Calculated properties

When the reaction HfCpCl3 → C5H4Cl3Hf* + H* (by C-H scission; HfCpCl3 = trichloro(cyclopentadienyl)hafnium) at a full inhibitor layer of acetylacetone (enol) (bound by Hacac → C5H7O2* + ½ H2; 2.7 per nm²) on bare W(110) (1.48 nm² cell, gas at 10 Pa) is calculated with transition-state theory on rev-vdW-DF2//r2SCAN+rVV10 (remark: not checked against measurements; with estimated vibrations), the log10 of the surface reaction rate constant relative to the adsorbed state, k in s⁻¹, T = 250 °C is -16.8.

We ran transition-state theory on rev-vdW-DF2//r2SCAN+rVV10 on the reaction [C2H3O2]* + Ru(EtCp)(NC4H4) → EtCp* + [C2H3O2]Ru(NC4H4) (Ru(EtCp)(NC4H4) = (ethylcyclopentadienyl)(pyrrolyl)ruthenium) at a full inhibitor layer of acetic acid (bound by AcOH + NH2* → C2H3O2* + NH3; 4.3 per nm²) on amorphous Si3N4 with 4.3 NH2 and 4.3 NH per nm² (1.16 nm² cell, gas at 10 Pa) (remark: not checked against measurements; from a constrained structure, not a true saddle; its edge-sharing tetrahedra may be unusually reactive; one patch of a glass that a learned potential made; the slab has a lower form; with estimated vibrations) and found that its log10 of the surface reaction rate constant relative to the adsorbed state, k in s⁻¹, T = 250 °C is -40.0.

We ran transition-state theory on ωB97M-V//r2SCAN+rVV10 on the reaction O-[C3H9Si]* + HfCp2Cl2 → O-Hf(C5H5)2Cl* + [C3H9Si]Cl (HfCp2Cl2 = dichlorobis(cyclopentadienyl)hafnium) at a full inhibitor layer of (dimethylamino)trimethylsilane (bound by SiMe3(NMe2) + H* → SiC3H9* + C2H7N; 2.5 per nm²), less one molecule per cell, on non-crystalline HfO2 with 6.7 surface OH groups per square nanometer (1.19 nm² cell, gas at 10 Pa) (remark: not checked against measurements; one patch of a glass that a learned potential made; with estimated vibrations) and found that its log10 of the surface reaction rate constant relative to the adsorbed state, k in s⁻¹, T = 250 °C is -13.5.

When the reaction O-H* + Mo(cht)(CO)3 → O-Mo(CO)3(cht·H)* (Mo(cht)(CO)3 = tricarbonyl(cycloheptatriene)molybdenum) at a full inhibitor layer of butylphosphonic acid (bound by BuPO3H2 + OH* → PC4H10O3* + H2O; 3.4 per nm²) on non-crystalline SiO2 with 4.1 surface OH groups per square nanometer (1.45 nm² cell, gas at 10 Pa) is calculated with transition-state theory on rev-vdW-DF2//r2SCAN+rVV10 (remark: not checked against measurements; an unconfirmed saddle; one patch of a glass that a learned potential made; the slab has a lower form; with estimated vibrations), the log10 of the surface reaction rate constant relative to the adsorbed state, k in s⁻¹, T = 250 °C is -14.2.

We ran transition-state theory on optB88-vdW//r2SCAN+rVV10 on the reaction [C2H3O2]* + Ru(tmm)(CO)3 → [C2H3O2]Ru(tmm)(CO)2* + CO (Ru(tmm)(CO)3 = tricarbonyl(trimethylenemethane)ruthenium) at a full inhibitor layer of acetic acid (bound by AcOH + OH* → C2H3O2* + H2O; 3.4 per nm²) on amorphous WO3 with 4.1 OH per nm² (a model of tungsten's native oxide) (1.46 nm² cell, gas at 10 Pa) (remark: not checked against measurements; an unconfirmed saddle; one patch of a glass that a learned potential made; with estimated vibrations) and found that its log10 of the surface reaction rate constant relative to the adsorbed state, k in s⁻¹, T = 250 °C is -4.7.

When the reaction PhCOOH → C7H5O2* + H* (by C-H scission; PhCOOH = benzoic acid) on bare ruthenium(0001) (1.01 nm² cell, gas at 10 Pa) is calculated with transition-state theory on rev-vdW-DF2//r2SCAN+rVV10 (remark: this method missed its lab check on sticking probabilities; with estimated vibrations), the log10 of the surface reaction rate constant relative to the adsorbed state, k in s⁻¹, T = 250 °C is 6.2.

We ran transition-state theory on optB88-vdW//r2SCAN+rVV10 on the reaction [C4H9O3P]H* + HfCl4 → [C4H9O3P]HfCl3* + HCl at a full inhibitor layer of butylphosphonic acid (bound by BuPO3H2 + OH* → PC4H10O3* + H2O; 5.6 per nm²), less one molecule per cell, on OH-covered Cu2O(100) (5.6 bridging OH per nm²), a model for native Cu oxide (1.43 nm² cell, gas at 10 Pa) (remark: not checked against measurements; from a constrained structure, not a true saddle; the reference layer relaxed to a lower form; with estimated vibrations) and found that its log10 of the surface reaction rate constant relative to the adsorbed state, k in s⁻¹, T = 250 °C is -2.4.

When the reaction tBuCOOH → O2CtBu* + H* (by O-H scission; tBuCOOH = pivalic acid) on non-crystalline Al2O3 with 7.2 surface OH groups per square nanometer (1.11 nm² cell, gas at 10 Pa) is calculated with transition-state theory on HSE06-D3(BJ)//r2SCAN+rVV10 (remark: r2SCAN+rVV10 missed its lab check on sticking probabilities; includes a surface proton's move; one patch of a glass that a learned potential made; the slab has a lower form; with estimated vibrations), the log10 of the surface reaction rate constant relative to the adsorbed state, k in s⁻¹, T = 250 °C is 9.1.